Calculated properties

1. AlRuU [P-62m, No. 189]: DFT (r2SCAN) mean atoms-in-molecules (AIM) basin volume for U 20.5 Å3, mean atoms-in-molecules (AIM) basin volume for Ru 25.6 Å3, mean atoms-in-molecules (AIM) basin volume for Al 9.1 Å3